DFT results

crystal; space group; system; theory; heat of formation [eV atom⁻¹]
VMn₂O₄; #12; -; DFT-r2SCAN; -2.19
Cs2Cr3S4; Cm; -; r2SCAN+rVV10; -1.12
Bi₃CaK₂; #194; non-spin-polarized; DFT-PBE; -0.51
MnSbO₄; #109; -; DFT-PBE; -1.46
In₂PdMg₃Ho₃H₃; #189; -; DFT-r2SCAN; -0.52
Cu2IO6; C2/m; -; DFT-r2SCAN; -0.35
lithium cyanamide; #139; -; DFT-r2SCAN; -0.77
Ni₂CaSiAs; #129; -; r2SCAN+rVV10; -0.72
LiRbSb₂O₆; #162; -; DFT-r2SCAN; -1.81
Li2H2SeS; Pma2; -; r2SCAN+rVV10; -0.80
SnGa₂BaTe₆; #1; -; r2SCAN+rVV10; -0.67
Co3Ir; P63/mmc; -; DFT-r2SCAN; 0.02